Calculations on an O atom (bonded to 3 In and 1 Zn; 2.78 Å from the defect) at an O vacancy (charge +2; the missing O was bonded to 2 In and 2 Zn; nearest metals Zn at 2.1 Å, In at 2.4 Å, Zn at 2.5 Å, In at 2.7 Å and In at 3.2 Å) in amorphous indium zinc oxide with an atomic In:Zn ratio of 2:1 with HSE06 on r2SCAN geometries (remark: such values missed their lab check; a learned potential made the glass; the sign means little, as η is near 1) yield a ¹⁷O quadrupolar coupling constant C_Q of 2.27 MHz.
With r2SCAN, we obtain for an O atom (bonded to 2 In and 1 Ga; to 2 In, 1 Ga and 1 Zn without the defect; 3.03 Å from the defect) at interstitial H (charge -1; as H on metal; nearest metals Zn at 1.6 Å, Zn at 1.7 Å, Ga at 2.5 Å, Zn at 2.5 Å and Ga at 3.0 Å) in amorphous mixed oxide of indium, gallium and zinc in the atomic proportions 2:1:3 (remark: such values missed their lab check; a learned potential made the glass; usually not the lowest form at this charge; the sign means little, as η is near 1) a ¹⁷O quadrupolar coupling constant C_Q of -4.16 MHz and an asymmetry parameter of the nuclear quadrupole interaction of 0.98.